A surface Hf atom (bonded to 5 O, and to O of the adsorbate; 1.2 Å below the adsorbate-free surface's top heavy atom) beside reacted O3 (split into HO2 (with H from the slab, on Hf) and H2NO (with NH2 from the slab, with no bond to the surface)) on HfO2(001) (monoclinic, aminated, 3.8 bridging NH2 + 3.8 bridging OH per nm²) (at a coverage of 0.95/nm²) was studied in PBEsol ΔSCF on r2SCAN+rVV10 geometries (remark: its lab check passed, but had no case like this; the surface is metastable, as it has a lower form; its calibration, in a metal, may not carry over; other products may be lower; less sure for a transition metal in a compound), where its Hf 4f7/2 binding energy (referenced to the vacuum level of the adsorbate-free surface, calibrated to one measured line) equals 20.30 eV.